Calculated properties

GaMn$_4$C$_2$ in #63 by DFT (r2SCAN) => manganese 3d density of states at the Fermi energy per eV per manganese atom 0.48, gallium 4s density of states at the Fermi energy per eV per gallium atom 0.021, gallium 4p density of states at the Fermi energy per eV per gallium atom 0.21, carbon 2p density of states at the Fermi energy per eV per carbon atom 0.16
MoNbTa$_2$ in #225 by DFT (r2SCAN) => tantalum 5d density of states at the Fermi energy per eV per tantalum atom 0.78, niobium 4d density of states at the Fermi energy per eV per niobium atom 1.23, molybdenum 4d density of states at the Fermi energy per eV per molybdenum atom 0.85
TiNi$_2$Ge in #194 by DFT (r2SCAN) => nickel 3d density of states at the Fermi energy per eV per nickel atom 0.74, titanium 3d density of states at the Fermi energy per eV per titanium atom 1.20, germanium 4s density of states at the Fermi energy per eV per germanium atom 0.012, germanium 4p density of states at the Fermi energy per eV per germanium atom 0.41
Ga$_2$InSr in #62 by DFT (r2SCAN) => strontium 4d density of states at the Fermi energy per eV per strontium atom 0.30, indium 5s density of states at the Fermi energy per eV per indium atom 0.030, indium 5p density of states at the Fermi energy per eV per indium atom 0.21, gallium 4s density of states at the Fermi energy per eV per gallium atom 0.023, gallium 4p density of states at the Fermi energy per eV per gallium atom 0.32
AuAgTl$_2$Te$_2$ in #187 by r2SCAN+rVV10 => thallium 6s density of states at the Fermi energy per eV per thallium atom 0.001, thallium 6p density of states at the Fermi energy per eV per thallium atom 0.00, silver 4d density of states at the Fermi energy per eV per silver atom 0.00, gold 5d density of states at the Fermi energy per eV per gold atom 0.017, tellurium 5s density of states at the Fermi energy per eV per tellurium atom 0.00, tellurium 5p density of states at the Fermi energy per eV per tellurium atom 0.024
AuCu$_5$ in #65 by DFT (r2SCAN) => copper 3d density of states at the Fermi energy per eV per copper atom 0.10, gold 5d density of states at the Fermi energy per eV per gold atom 0.092
AuPd$_3$Sr$_3$ in #12 by DFT (r2SCAN) => strontium 4d density of states at the Fermi energy per eV per strontium atom 0.27, palladium 4d density of states at the Fermi energy per eV per palladium atom 0.14, gold 5d density of states at the Fermi energy per eV per gold atom 0.074
AuGeTe in #14 by r2SCAN+rVV10 => gold 5d density of states at the Fermi energy per eV per gold atom 0.14, germanium 4s density of states at the Fermi energy per eV per germanium atom 0.13, germanium 4p density of states at the Fermi energy per eV per germanium atom 0.24, tellurium 5s density of states at the Fermi energy per eV per tellurium atom 0.023, tellurium 5p density of states at the Fermi energy per eV per tellurium atom 0.34
FeW$_2$B$_2$ in #127 by DFT (r2SCAN) => tungsten 5d density of states at the Fermi energy per eV per tungsten atom 0.50, iron 3d density of states at the Fermi energy per eV per iron atom 0.54, boron 2p density of states at the Fermi energy per eV per boron atom 0.080
Ga$_{16}$Pd$_7$Hf$_6$ in #225 by DFT (r2SCAN) => hafnium 5d density of states at the Fermi energy per eV per hafnium atom 0.30, palladium 4d density of states at the Fermi energy per eV per palladium atom 0.074, gallium 4s density of states at the Fermi energy per eV per gallium atom 0.021, gallium 4p density of states at the Fermi energy per eV per gallium atom 0.11
RuZr$_6$N$_4$ in #63 by DFT (r2SCAN) => zirconium 4d density of states at the Fermi energy per eV per zirconium atom 0.51, ruthenium 4d density of states at the Fermi energy per eV per ruthenium atom 0.47, nitrogen 2p density of states at the Fermi energy per eV per nitrogen atom 0.10
InPt$_7$Ge$_2$ in #139 by DFT (r2SCAN) => platinum 5d density of states at the Fermi energy per eV per platinum atom 0.29, indium 5s density of states at the Fermi energy per eV per indium atom 0.050, indium 5p density of states at the Fermi energy per eV per indium atom 0.20, germanium 4s density of states at the Fermi energy per eV per germanium atom 0.056, germanium 4p density of states at the Fermi energy per eV per germanium atom 0.23
CaYSb in I4/mmm by r2SCAN+rVV10 => calcium 3d density of states at the Fermi energy per eV per calcium atom 0.40, yttrium 4d density of states at the Fermi energy per eV per yttrium atom 0.93, antimony 5s density of states at the Fermi energy per eV per antimony atom 0.005, antimony 5p density of states at the Fermi energy per eV per antimony atom 0.061
Fe$_2$WB$_4$ in #71 by DFT (r2SCAN) => tungsten 5d density of states at the Fermi energy per eV per tungsten atom 0.42, iron 3d density of states at the Fermi energy per eV per iron atom 0.70, boron 2p density of states at the Fermi energy per eV per boron atom 0.056
Zr$_3$CBi in #63 by DFT (r2SCAN) => zirconium 4d density of states at the Fermi energy per eV per zirconium atom 0.64, carbon 2p density of states at the Fermi energy per eV per carbon atom 0.066, bismuth 6s density of states at the Fermi energy per eV per bismuth atom 0.010, bismuth 6p density of states at the Fermi energy per eV per bismuth atom 0.15
ordered Ba$_{0.5}$Ca$_{0.5}$MgIn in #164 by DFT (r2SCAN) => barium 5d density of states at the Fermi energy per eV per barium atom 0.69, calcium 3d density of states at the Fermi energy per eV per calcium atom 0.38, indium 5s density of states at the Fermi energy per eV per indium atom 0.018, indium 5p density of states at the Fermi energy per eV per indium atom 0.77